DFT results

compound & symmetry & system & method & Debye temperature derived from elastic moduli [K] \\
\hline
HgSnGePAs & Pm & - & PBEsol & 208.4 \\
SrCF & C2/m & - & PBEsol & 256.6 \\
Sr$_2$GeO$_2$S$_2$ & C2/m & cell parameters taken from Sr$_2$SnO$_2$S$_2$ & PBEsol & 290.0 \\
MgP$_2$ & Cmce & - & r2SCAN & 523.1 \\
In$_3$AlP$_2$Sb$_2$ & Pm & - & SevenNet-l3i5 (machine-learned potential) & 219.2 \\
2H-LiTaSe$_2$ & P6$_3$/mmc & - & PBEsol & 322.0 \\
HfMo$_5$ & Cmmm & cell parameters taken from TiMo$_5$ & PBEsol & 426.3 \\
ordered Cd$_{0.5}$Hg$_{0.5}$Se & P4/mmm & cell parameters taken from CdHgS$_2$ & PBEsol & 238.2 \\
Cd4BeS5 & I-4m2 & - & PBEsol & 255.9 \\
Pd$_2$InTe & P$\bar{6}$m2 & - & r2SCAN & 217.7 \\
LaAgO3 & Ama2 & - & PBEsol & 368.3 \\
Pt$_2$CuZn & I4/mmm & - & r2SCAN & 277.9 \\